DFT results

According to one-shot HSE06 on r2SCAN+rVV10 orbitals and geometries, an unsupported 6-cation-layer slab model of the (100) surface of cubic fluorite CeO2 (Fm-3m) (1 O replaced by 2 F apiece on each surface per 29 Å² cell) (remark: not checked against measurements; one-shot gaps come out too wide in this compound; the k-mesh can miss a band edge) has an electron affinity (from the bulk band edge, mean of both faces) of 4.08 eV.

According to r²SCAN, the V_Mo–S complex in cubic Mo3Si (#223) (remark: not checked against measurements) has a log10 of the vacancies per host atom needed to trap half of the S (100 °C) of -78.1, a log10 of the vacancies per host atom needed to trap half of the S (400 °C) of -43.4 and a log10 of the vacancies per host atom needed to trap half of the S (800 °C) of -27.3.

According to r2SCAN ΔSCF on r2SCAN+rVV10 geometries, an N atom (bonded to 2 C and Ta, and to Zn of the surface) of intact adsorbed Ta(NMe2)5 on bare a-InGaZnO4 surface (at a coverage of 0.86/nm²) (remark: not checked against measurements; one small patch, and a learned potential made the glass; partly dissociated, with a bond stretched by over 18%; at best metastable, as a reacted form is lower; a bond of the surface opens) has a core-level N 1s binding-energy shift (relative to N bonded to 2 C and Ta in gaseous Ta(NMe2)5, a mean over 5 such atoms) of 0.80 eV, an initial-state part of the N 1s shift (relative to N bonded to 2 C and Ta in gaseous Ta(NMe2)5, a mean over 5 such atoms) of 1.79 eV and a final-state (screening) part of the N 1s shift (relative to N bonded to 2 C and Ta in gaseous Ta(NMe2)5, a mean over 5 such atoms) of -0.99 eV.

At the RPBE ΔSCF on r2SCAN+rVV10 geometries level, a C atom (bonded to H, 2 C and Zr; one of 5 alike) of intact adsorbed ZrCp(NMe2)3 on distorted form of the adsorbate-free c-TaN(100) surface (at a coverage of 0.65/nm²) (remark: its lab check passed, but had no case like this; the thin slab distorts; the surface is metastable, as it has a lower form; the slab is probably too thin, so it may be 0.4 eV off; the hole is probably overscreened in this small cell; a charge-transfer final state, so the main line may lie higher) shows a core-level C 1s binding energy (from the Fermi level, calibrated to one measured line) of 285.28 eV.

At the HISS + transition-state theory with a kT/h prefactor level, an O vacancy near an interface of the HfO2/SiO2/Si(110) stack (0.5 Å into the amorphous SiO2 from interface 1, the upper (110) face of Si against SiO2, total charge 0, reaction: Si-Si + HF → Si-F + H-Si) (remark: one path at one site in one model; not checked against measurements) shows a log10 of the zero-point-corrected forward rate per second (at 125 °C) of 10.0, a log10 of the zero-point-corrected forward rate per second (at 400 °C) of 11.4, a log10 of the zero-point-corrected reverse rate per second (at 125 °C) of -21.5 and a log10 of the zero-point-corrected reverse rate per second (at 400 °C) of -7.2.

According to HSE06+rVV10 on r2SCAN+rVV10 geometries, Cs adatom on free-standing O-doped 1H-MoSe2 monolayer (one upper-face Se replaced by O) (remark: not checked against measurements) has a barrier to pass through the sheet from where it lands (from above) of 9.26 eV and a barrier to pass through the sheet from where it lands (from below) of 8.64 eV.

At the r2SCAN on HSE06 geometries level, a platinum dopant on a titanium site in tetragonal SrTiO3 (charge +1, spin 1/2, about C1 symmetry, nucleus: Sr with 12 O at 2.64 to 2.86 Å, 3.38 Å from the atom with the most spin) (remark: some of the distortion may be the host's own; the isotropic part lacks core polarization) shows an isotropic ⁸⁷Sr hyperfine coupling a of -1.16 MHz and an axial ⁸⁷Sr hyperfine coupling b (A∥ = a + 2b) of -0.35 MHz.

According to r2SCAN+rVV10, a shorted metal-ferroelectric-metal structure of Pca2_1 HfO2(001) with Mo(110) as top and bottom electrodes (8 cation planes thick, bcc Mo strained to fit the film, abrupt single-domain model, polarization counted from cubic fluorite, with 1/2 O removed and 1/2 N added for each outermost cation at its top interface, polarized away from the top interface, at the interface that the polarization points away from) (remark: not checked against measurements) has an areal density of contacts from the film's Hf to the electrode's Mo of 28.0 per nm², a shortest length of contacts from the film's Hf to the electrode's Mo of 2.92 Å and a mean length of contacts from the film's Hf to the electrode's Mo of 3.43 Å.

According to ωB97M-V//r2SCAN+rVV10, the reaction SiH3(NiPr2) → SiH3* + NiPr2* (dissociative adsorption) on bare AlN(10-10) (0.93 nm² cell) (remark: not checked against measurements) has an adsorption energy before reaction (negative if bound) of -1.79 eV, a reaction energy (from the separated reactants to the product) of -2.34 eV and a reaction energy (from the separated reactants to the product, at the best site found) of -3.22 eV.

At the HSE06 on r2SCAN+rVV10 geometries level, Mg/Sn co-substituted wurtzite GaN with cation-site fractions of 8.33% Mg and 8.33% Sn (cell relaxed to zero stress, single Ga40Mg4Sn4N48 SQS, all units switched together via the layered hexagonal phase) (remark: not checked against measurements) shows a switching barrier of 404.4 meV per formula unit.

At the BEEF-vdW on rev-vdW-DF2 geometries level, an ordered monolayer of the carboxylic acid C3H6O2 (R-COOH → RCOO* + ½ H2, R = ethyl) on adsorbate-free Ir(111) surface (coverage 4.49 molecules nm⁻², 2 per surface cell) (remark: this kind of calculation missed its lab check; such changes were mostly too negative) shows a change in work function on coating of -1.98 eV.

At the RPBE//r2SCAN+rVV10 level, the reaction SbH3(g) → SbH2* + H* (dissociative adsorption) at the two atoms of one dimer (bare Ge and bare Ge) on Ge(001)-(2×1) with all other surface sites capped by Cl (cell cross-section 2.56 nm² parallel to the surface) (remark: not checked against measurements) shows an adsorption energy before reaction (negative if bound) of -0.50 eV and a reaction energy (from the separated reactants to the product) of -1.23 eV.

According to r²SCAN, an O atom (bonded to 1 In, 1 Ga and 1 Zn; 3.74 Å from the defect) at an O vacancy holding one H (charge -1; as H on metal; the missing O was bonded to 1 In, 1 Ga and 1 Zn; nearest metals Ga at 1.5 Å, In at 1.8 Å, Zn at 2.1 Å, In at 3.6 Å and In at 3.6 Å) in non-crystalline In–Ga–Zn oxide with [In]:[Ga]:[Zn] = 2:1:1 (remark: not checked against measurements; a learned potential made the glass; it may ionize in a larger cell; metals trap two of the electrons, and in HSE06 such forms are almost never as stable as charge +1; without the cell's charged background, about 0.2 eV higher per unit of positive charge; with the core hole its sign may differ) has an initial-state O 1s binding-energy shift (relative to its element's mean in the defect-free film) of -0.35 eV and an initial-state O 1s binding-energy shift (relative to the same atom without the defect) of -0.07 eV.

According to HSE06 on r2SCAN geometries, an O atom (bonded to 3 In; 2.81 Å from the defect) at an O vacancy holding two H (charge 0; as two H on metals; the missing O was bonded to 3 In; nearest metals In at 2.2 Å, In at 2.3 Å, In at 2.4 Å, In at 3.2 Å and In at 3.2 Å) in a-In2O3 (remark: such values missed their lab check; a learned potential made the glass) has a quadrupole coupling C_Q of ¹⁷O of 6.56 MHz.

According to r²SCAN, Nb segregated at the Σ5 (310)[001] symmetric tilt grain boundary in fcc Cu (Cu substitutional site, 3.3 Å off the boundary plane, 1 solute/0.81 nm²) (remark: this method missed its lab check) has a segregation energy from a substitutional site in bulk Cu (negative if bound) of -0.18 eV.

At the ωB97X-D3(BJ) level, the transition state of the gas-phase abstraction Ti(CH3)2Cp2 + CH3 → Ti(CH2)(CH3)Cp2 + CH4 (doublet path) shows a C-H distance (breaking bond) of 1.28 Å, a C-H Mayer bond order (breaking bond) of 0.56, a C-H distance (forming bond) of 1.42 Å and a C-H Mayer bond order (forming bond) of 0.47.

At the r²SCAN level, Be migration by the interstitial mechanism in Ta4N3 (I4/mmm) (vacancy-ordered rock-salt structure) shows a Bader charge of Be (at the transition state) of 0.75 e, a magnetic moment of Be (at the transition state) of 0 μB, a relaxation volume (at the transition state) of 10.5 Å³ and a shortest Be-Ta distance (at the transition state) of 2.04 Å.

According to harmonic transition-state theory on optB88-vdW//rev-vdW-DF2, the reaction HI* → H* + I* on Ru/Si-terminated CsCl-type RuSi(110) precovered with 5.1 I per nm² (0.97 nm² of surface per periodic cell) (remark: the same calculation in rev-vdW-DF2 missed its lab check on clean surfaces' barriers; any barrier to entering the layer is left out) has a log10 of the reaction probability per collision from the gas (300 °C, if the layer doesn't block it) of -0.2.

At the r2SCAN+rVV10//rev-vdW-DF2 level, the reaction CH2CNHCH2* → CH2CNHCH* + H* on Ni(111) (remark: not checked against measurements) shows a reaction energy (each species adsorbed separately) of -0.09 eV.

According to PBE0-D3(BJ)/SMD//B3LYP-D4, the rupture of the silicon–silicon bond in a SiHF2-SiH3 cluster representing silicon by HF together with H3O⁺ in aqueous medium (3 more waters included explicitly, 1 mol dm⁻³ etchant with its components already associated, proceeds associatively) (remark: this method missed its lab check) has a Gibbs energy of the reactant complex relative to the separated reactants (25 °C) of 37.7 kJ/mol, a Gibbs energy of the first transition state relative to the separated reactants (Si-F forms, 25 °C) of 40.8 kJ/mol, a Gibbs energy of the intermediate relative to the separated reactants (adduct, 25 °C) of 42.2 kJ/mol, a Gibbs energy of the second transition state relative to the separated reactants (Si-Si breaks and H transfer, 25 °C) of 115.4 kJ/mol and a Gibbs energy of the product complex relative to the separated reactants (25 °C) of -65.8 kJ/mol.

At the r²SCAN level, a Zn atom (bonded to 4 O; 3.26 Å from the defect) at an O vacancy (charge 0; the missing O was bonded to 3 Ga; nearest metals Ga at 1.5 Å, Ga at 1.5 Å, Ga at 2.0 Å, Ga at 3.2 Å and Zn at 3.3 Å) in gallium zinc oxide (amorphous, 5 Ga per 1 Zn) (remark: not checked against measurements; a learned potential made the glass; with the core hole its sign may differ) shows an initial-state Zn 1s binding-energy shift (relative to its element's mean in the defect-free film) of -0.20 eV and an initial-state Zn 1s binding-energy shift (relative to the same atom without the defect) of -0.34 eV.

According to harmonic transition-state theory on optB88-vdW//rev-vdW-DF2, H atom transfer from adsorbed CH2CHNH2 to the Al-terminated Ni2Al3(10-11) surface, leaving CHCHNH2* (remark: the same calculation in rev-vdW-DF2 missed its lab check on barriers; a much lower path may exist) has a log10 of the forward rate constant in s⁻¹ (200 °C) of -1.6, a log10 of the forward rate constant in s⁻¹ (300 °C) of 1.1, a log10 of the forward rate constant in s⁻¹ (400 °C) of 3.0, a log10 of the backward rate constant in s⁻¹ (300 °C, per site at unit coverages) of 1.1 and a log10 of the reaction probability per collision from the gas (300 °C) of 0.0.

At the r²SCAN level, a Zn atom (bonded to 4 O; 2.66 Å from the defect) at interstitial H (charge +1; as a hydroxyl; nearest metals Zn at 2.2 Å, Zn at 2.3 Å, Zn at 2.4 Å, Zn at 2.5 Å and Zn at 2.6 Å) in amorphous In-Zn oxide (In:Zn = 1:5) (remark: not checked against measurements; a learned potential made the glass; without the cell's charged background, about 0.2 eV higher per unit of positive charge; with the core hole its sign may differ) shows an initial-state Zn 1s binding-energy shift (relative to its element's mean in the defect-free film) of -0.07 eV and an initial-state Zn 1s binding-energy shift (relative to the same atom without the defect) of -0.04 eV.

At the rev-vdW-DF2 level, a bilayer of GaSe-type In2SeTe (Se-In-In-Te from the bottom) in AbbA CaaC stacking (stacking listed bottom to top, anions in uppercase) (remark: not checked against measurements) shows an electrostatic potential step (vacuum above minus below) of 519.6 mV, an interlayer shear mode of rigid layers of 11.8 cm-1 and an interlayer breathing mode of rigid layers of 21.3 cm-1.

At the DD-RSH-CAM level, a hydrogen dopant on an antimony site in cubic Al8SbAs7 (#216) (chemically ordered alloy) shows a distance from the H atom to its nearest neighbour, Al (charge +2) of 1.90 Å, a displacement of the H atom from the lattice site (charge +2) of 0.91 Å, a distance from the H atom to its nearest neighbour, Al (charge 0) of 1.67 Å, a displacement of the H atom from the lattice site (charge 0) of 1.31 Å, a distance from the H atom to its nearest neighbour, Al (charge -2) of 1.62 Å and a displacement of the H atom from the lattice site (charge -2) of 1.33 Å.

According to DD-PBE0 on HSE06 geometries, Ta on Zr's site next to a vacancy of O in monoclinic ZrO2 (P21/c) (charge 0, spin 1/2, on the O site with 4 Zr at a mean 2.21 Å, about C1 symmetry, nucleus: Ta with 6 O at 2.03 to 2.22 Å, part of the defect and with the most spin) has a net spin on the atom (in its Voronoi cell) of 0.594 electrons.

According to r2SCAN + harmonic transition-state theory, nitrogen diffusing interstitially in tetragonal WSi2 (#139) (direction of minimum diffusion coefficient: [001]) (remark: not checked against measurements) has a log10 of the diffusivity in m²/s (100 °C) of -25.6, a log10 of the diffusivity in m²/s (400 °C) of -16.3, a log10 of the diffusivity in m²/s (800 °C) of -12.0, an activation energy of diffusion (Arrhenius slope at 400 °C) of 1.55 eV and a log10 of the diffusion prefactor D0 in m²/s (400 °C) of -4.7.

At the DD-PBE0 on HSE06 geometries level, a scandium dopant on a hafnium site adjacent to an indium dopant on a hafnium site in monoclinic HfO2 (charge -1, spin 1/2, about C1 symmetry, nucleus: O with 1 Hf at 2.10 Å, 1 Sc at 2.10 Å, 1 In at 2.40 Å and 1 O at 2.40 Å, with the most spin) (remark: a lower, rearranged state exists) shows an isotropic ¹⁷O hyperfine coupling a of -43.1 MHz, an axial ¹⁷O hyperfine coupling b (A∥ = a + 2b) of -107 MHz, a quadrupole coupling eQVzz/h of ¹⁷O of -13.2 MHz and a net spin on the atom (in its Voronoi cell) of 0.702 electrons.

According to harmonic transition-state theory on r2SCAN+rVV10//rev-vdW-DF2, *AlI3 + *NiCl2 → *AlClI3 + *NiCl on Al-terminated NiAl(100) (remark: the same calculation in rev-vdW-DF2 missed its lab check on barriers; an adsorbate has partly split; close to its periodic image, so may depend on the cell's size; further bonds break past the saddle) has a log10 of the backward rate constant in s⁻¹ (300 °C, per site at unit coverages) of 6.5.

According to r2SCAN molecular dynamics, one impact of a neutral 25 eV Kr atom on bare Si(100), with buckled dimers (p(2×2)) (incident along the normal, on a line that passes 1.79 Å from Si at the top and 0.84 Å from Si 1.4 Å below the top, slab at 0 K, depths below the host's highest atom, negative above it) (remark: one trajectory, not a mean) has a kinetic energy of the slab (at 50.7 fs) of 3.74 eV, a kinetic energy of the slab (at 57.9 fs) of 5.74 eV, a kinetic energy of the slab (at 125.9 fs) of 8.67 eV, a kinetic energy of the slab (at 251.9 fs) of 7.22 eV, a kinetic energy of the slab (at 347.9 fs) of 6.07 eV and a kinetic energy of the slab (at 419.9 fs) of 6.31 eV.

At the HSE level, the Si-Si + 2Cl complex at a regular bond near the nitrided SiO2/Si(001) interface (1.2 Å from interface 1 on the Si side) (remark: one site in one model; the defect moves or rebonds away from this site; not checked against measurements) shows a passivation reaction energy (negative if exothermic) exchanging atoms with Cl2 molecules (Fermi level at mid-gap of Si) of -0.65 eV and a passivation reaction energy (negative if exothermic) from 2 HCl, releasing H2 (Fermi level at mid-gap of Si) of 1.31 eV.

At the r2SCAN-D4/SMD//B3LYP-D4 level, rupture of the Al-N linkage in the AlF2(H2O)-NHAl(OH)2(H2O) cluster (a model of AlN) by H2O2 with its O-O bond intact, in water (alternative path (not the lowest found) with the incoming ligand adding to the metal first, 3 extra explicit waters, 1 M etchant) (remark: this method missed its lab check; rough, as a constrained structure stands in for a saddle; the metal has fewer neighbors than in many solids, so may react far more easily than its film; the metal may hold too few waters; ωB97M-V's barriers on metals are below measured ones; forms with a further bridge, which can be much lower, were left out) shows a Gibbs energy barrier at 25 °C (largest rise from the reactants or any minimum reached first) of 62.2 kJ/mol.